First-principles data

1. YBiMoO6 in P-31c: r2SCAN formation energy -2.34 eV/atom